{"formula": "CoCp(CO)2 adsorbed on β-Si3N4(0001) with 6.0 F and 6.0 NH per nm²", "case": "coverage 0.67 per nm², intact", "xc": "r²SCAN+rVV10", "Bader net charge on the adsorbed molecule or its fragments [e]": 0.03, "vacuum energy level shift on adsorption [eV]": -0.37}
{"formula": "Cl substituting for Si at the coincidence interface of tetragonal WSi2(110) with Si-terminated 3C-SiC(111)", "case": "A = 0.71 nm² per solute, coincidence lattice of 4:9 surface meshes, azimuthal rotation 0.2°, SiC strained by -1.7% and -2.5%", "xc": "RPBE", "remark": "not checked against measurements; an idealized interface, with no sites tried inside the SiC", "E_seg,min (from a substitutional site in bulk WSi2, negative if bound) [eV]": -3.08}
{"formula": "diamond cubic silicon", "sg": "Fd-3m, cubic", "case": "(Sb_{Si} + V_{Si}) complex, charge 0, spin 1/2, about Cs symmetry, nucleus: Si with 3 Si at 2.36 to 2.50 Å, 3.67 Å from the atom with the most spin, mean of 2 alike", "xc": "DD-PBE0 on HSE06 geometries", "remark": "the ground state is unsure", "net unpaired spin inside the atomic Voronoi polyhedron [electrons]": 0.021}
{"formula": "gaseous VF3", "case": "name: vanadium trifluoride", "xc": "binary-encounter-Bethe (BEB) theory on Hartree-Fock orbitals with an ωB97M-V threshold", "remark": "not checked against measurements; Hartree-Fock's electronic state may differ from DFT's", "total electron-impact ionization cross section at the peak [Å²]": 5.77, "peak position of the electron-impact ionization cross section [eV]": 124}